DFT results

According to r2SCAN+rVV10, La3BiSe3 (No. 129) has a net spin moment of 0.00 μB/atom. At the DFT-PBE level, La9Ni (No. 187) shows a net spin moment of 0.00 μB/atom. At the r2SCAN+rVV10 level, Ag17Te2 (No. 2) shows a net spin moment of 0.00 μB/atom. At the DFT-PBE level, CaMnC (P42/mmc) shows a net spin moment of 0.00 μB/atom. According to DFT-r2SCAN, Os2Be2Si (I4/mmm) has a net spin moment of 0.00 μB/atom. At the DFT-HSE06 level, BaHf(PO4)2 (C2/m) shows a net spin moment of 0.00 μB/atom. According to DFT-r2SCAN, Li4HfO3F2 (No. 71) has a net spin moment of 0.00 μB/atom. According to DFT-PBE, LaCdAsO (No. 129) has a net spin moment of 0.00 μB/atom. According to DFT-r2SCAN, MnCrF4 (I4/mcm) has a net spin moment of 0.17 μB/atom. According to r2SCAN+U, CrO(SO4) (No. 15) has a net spin moment of 0.29 μB/atom. At the r2SCAN+rVV10 level, Gd3O4Br (No. 123) (remark: the magnetic order is undecided) shows a net spin moment of 0.88 μB/atom. At the r2SCAN+U+rVV10 level, Cu2CoI4 (No. 111) shows a net spin moment of 0.00 μB/atom. According to DFT-r2SCAN, LiSc2Ga (No. 225) has a net spin moment of 0.09 μB/atom. At the DFT-r2SCAN level, alpha-Cu2As2O7 shows a net spin moment of 0.00 μB/atom. At the r2SCAN+rVV10 level, K2HgO2 (No. 139) shows a net spin moment of 0.00 μB/atom. According to DFT-PBE, La2LuGaO6 (No. 14) has a net spin moment of 0.00 μB/atom. According to DFT-r2SCAN, Ta2V3Si (No. 194) has a net spin moment of 0.00 μB/atom. According to DFT-r2SCAN, CaSnN2 (No. 122) has a net spin moment of 0.00 μB/atom. At the DFT-r2SCAN level, ScHfAsTe (No. 160) shows a net spin moment of 0.00 μB/atom. According to DFT-r2SCAN, Ca3La3Au8 (R3) has a net spin moment of 0.00 μB/atom. According to DFT-r2SCAN, MoAlSi (No. 43) has a net spin moment of 0.00 μB/atom. According to DFT-r2SCAN, Cu2ZnCl4 (I-42m) has a net spin moment of 0.00 μB/atom. According to optB86b-vdW, In2SiBr6 (No. 225) has a net spin moment of 0.00 μB/atom. According to r2SCAN+U, Li3Ni2In3O8 (No. 22) has a net spin moment of 0.00 μB/atom.